Computed values

- Y2Rh3Al [R-3m]: r²SCAN ρ × λ (worst axis) 21.6 ×10⁻¹⁶ Ω m²